Relaxed structures from a DFT study of the aqueous cleavage of the Hf-O bond of Hf(OH)3-OZr(OH)3 (a cluster model of doped or mixed HfO2) by HF2⁻; 3 further explicit waters

They can include metastable forms and fragments. Learned potentials proposed many of the starting structures.

An intermediate (2 F, 13 H, 1 Hf, 10 O and 1 Zr atoms, charge -1, singlet), relaxed in B3LYP-D4 in a continuum of water:
27
pbc="F F F"
O 1.981 -2.717 1.223
Zr 0.386 -1.768 0.333
O -0.954 1.538 2.606
O 0.895 -2.008 -1.664
O -0.907 -0.328 -0.124
Hf -1.16 1.308 -1.248
O -2.044 2.379 0.275
O -0.152 0.034 -2.902
O 0.787 1.98 -0.789
F -1.181 2.767 -2.697
F -2.909 0.635 -2.055
O -0.053 -0.971 2.474
O -0.868 -3.35 0.56
O 1.91 0.014 0.41
H 2.759 -2.395 1.696
H -1.38 1.864 1.764
H 1.709 -2.431 -1.968
H -2.122 3.342 0.229
H 0.486 0.479 -3.48
H 1.558 0.832 -0.089
H 2.804 -0.159 0.084
H 0.638 -1.064 3.147
H 0.322 -0.772 -2.508
H -1.615 1.676 3.299
H -1.803 -3.329 0.312
H 1.313 2.477 -1.429
H -0.398 -0.033 2.538

An intermediate (2 F, 13 H, 1 Hf, 10 O and 1 Zr atoms, charge -1, singlet), relaxed in B3LYP-D4 in a continuum of water:
27
pbc="F F F"
O 1.662 2.446 0.029
Zr 1.831 0.481 -0.454
O 3.598 -0.001 0.376
O 2.446 0.7 -2.353
O -0.281 0.427 -0.921
Hf -2.141 -0.578 -0.262
O -3.87 -1.536 0.22
O -0.91 3.19 0.877
O -0.991 -2.291 -0.606
F -2.824 1.337 0.081
F -2.74 -0.377 -2.197
O 1.507 -1.765 -0.846
O 1.04 -0.111 1.609
O -1.469 -0.557 1.732
H 2.304 2.933 0.566
H 3.819 -0.42 1.218
H 2.599 0.037 -3.039
H -4.579 -1.763 -0.397
H -0.027 2.891 0.561
H -1.236 -3.142 -0.218
H 0.036 -0.304 1.709
H -1.544 2.509 0.573
H 2.049 -2.386 -0.337
H -1.863 0.068 2.356
H 1.512 -0.82 2.07
H -0.462 1.091 -1.605
H 0.531 -2.059 -0.741

An intermediate (2 F, 13 H, 1 Hf, 10 O and 1 Zr atoms, charge -1, singlet), relaxed in B3LYP-D4 in a continuum of water:
27
pbc="F F F"
O 1.554 0.107 2.258
Zr 1.336 1.297 0.556
O -0.243 2.311 1.16
O 1.413 1.744 -1.499
O 0.918 -0.611 -0.384
Hf -0.64 -2.084 -0.049
O -0.694 -2.531 -2.007
O 0.664 -3.475 0.584
O -0.773 -1.1 1.969
F -2.251 -3.127 0.533
F -2.384 0.851 1.66
O -2.067 -0.386 -0.551
O 2.942 2.451 0.91
O -1.033 1.197 -2.449
H 2.237 -0.573 2.346
H -1.091 1.834 1.365
H 1.737 2.623 -1.746
H -1.109 -2.006 -2.705
H 1.629 -3.429 0.561
H -1.431 -0.336 1.985
H 0.114 -0.693 2.22
H -2.29 0.178 0.251
H -1.722 0.235 -1.255
H 3.685 2.59 0.306
H 1.122 -0.553 -1.331
H -1.505 2.035 -2.557
H -0.118 1.449 -2.131

An intermediate (2 F, 13 H, 1 Hf, 10 O and 1 Zr atoms, charge -1, singlet), relaxed in B3LYP-D4 in a continuum of water:
27
pbc="F F F"
O -2.589 0.078 0.947
Zr -1.627 0.677 -1.082
O -2.873 -0.593 -2.035
O -2.833 2.278 -1.222
O -0.317 -0.904 -0.35
Hf 1.864 -0.94 -0.129
O 3.818 -1.205 0.407
O 2.005 -0.747 -2.156
O 2.065 1.11 0.12
F 1.644 -2.953 0.015
F -0.784 0.554 2.643
O 1.217 -0.897 2.082
O -0.387 1.945 0.43
O -0.222 1.048 -2.457
H -1.948 0.219 1.72
H -2.665 -1.489 -2.332
H -2.958 3.084 -0.705
H 4.192 -2.072 0.616
H 1.78 -1.477 -2.75
H 2.632 1.489 0.805
H -0.536 1.598 1.347
H 0.407 -0.334 2.327
H 1.106 -1.751 2.526
H 0.587 1.733 0.276
H -0.76 -1.496 0.275
H 0.591 0.498 -2.487
H -3.407 0.547 1.17

The products' complex (2 F, 13 H, 1 Hf, 10 O and 1 Zr atoms, charge -1, singlet), relaxed in B3LYP-D4 in a continuum of water:
27
pbc="F F F"
O 1.208 -1.355 -0.931
Zr 1.16 0.427 -2.069
O 0.712 2.348 -2.581
O 3.164 0.51 -2.288
O 1.249 1.348 0.019
Hf -1.215 -0.756 2.422
O -2.018 0.497 3.803
O 0.682 0.103 2.173
O -1.921 0.452 0.863
F -0.412 -1.909 3.892
F -2.777 -2.052 2.318
O -1.079 0.238 -1.543
O 0.728 -0.441 -3.839
O -0.489 -2.124 0.772
H 2.081 -1.719 -0.725
H 0.084 2.972 -2.196
H 3.823 0.826 -1.655
H -2.566 1.268 3.61
H 1.47 -0.281 2.582
H -1.415 0.334 -0.578
H 0.212 -1.819 0.069
H 1.034 0.847 0.89
H -2.341 1.309 1.019
H -1.117 -2.712 0.328
H 0.274 -0.035 -4.59
H 0.987 2.271 0.14
H -1.517 -0.548 -1.905

The reactants' complex (2 F, 13 H, 1 Hf, 10 O and 1 Zr atoms, charge -1, singlet), relaxed in B3LYP-D4 in a continuum of water:
27
pbc="F F F"
O -2.456 1.268 0.43
Zr -0.793 2.235 -0.872
O -1.394 0.801 -2.225
O 0.503 3.132 -2.132
O 0.447 1.383 0.389
Hf 1.38 -0.382 0.381
O 2.287 -0.308 -1.42
O 1.975 -2.581 0.546
O -0.398 -1.286 -0.8
F 0.93 -3.355 2.63
F -2.248 -1.179 1.021
O -1.817 3.934 -0.466
O 0.075 -1.044 2.092
O 2.941 0.086 1.553
H -2.417 0.284 0.673
H 1.75 -3.148 -0.207
H -0.724 -0.626 -1.472
H 0.334 -1.967 2.424
H 1.581 -3.023 1.396
H -1.177 -1.387 -0.183
H 1.306 2.734 -2.498
H -2.261 4.133 0.37
H 1.852 -0.476 -2.266
H -0.888 -1.102 1.815
H -3.377 1.467 0.206
H 3.697 -0.478 1.764
H -1.108 0.886 -3.146

The reactants' complex (2 F, 13 H, 1 Hf, 10 O and 1 Zr atoms, charge -1, singlet), relaxed in B3LYP-D4 in a continuum of water:
27
pbc="F F F"
O -1.68 1.855 1.18
Zr -0.808 2.343 -0.601
O -2.33 0.792 -1.41
O -1.5 3.247 -2.289
O 0.69 1.088 -0.797
Hf 1.369 -0.471 0.238
O 2.028 0.501 1.872
O -0.66 -0.643 1.317
O 0.327 -1.942 -1.124
F 1.139 -4.166 -0.259
F -2.159 -1.583 -0.566
O 0.144 4.017 0.023
O 1.735 -2.427 1.375
O 3.088 -0.814 -0.757
H -2.621 1.925 1.393
H -1.323 -1.086 0.712
H 0.592 -2.895 -0.899
H 1.515 -3.244 0.779
H -1.047 0.266 1.446
H -0.669 -1.891 -1.028
H -1.134 4.108 -2.54
H 0.618 4.105 0.862
H 2.308 0.108 2.709
H -2.295 -0.17 -1.091
H 1.253 -2.544 2.208
H 3.868 -1.245 -0.382
H -2.449 0.767 -2.371
